Simulation summary

SnCoO<sub>4</sub> (Pbcn, #60)
functional: r²SCAN+U
cell volume per atom: 10.3 Å³ per atom

Y<sub>2</sub>P<sub>2</sub>Se<sub>6</sub> (P-1, #2), no spin
functional: r²SCAN+rVV10
cell volume per atom: 25.4 Å³ per atom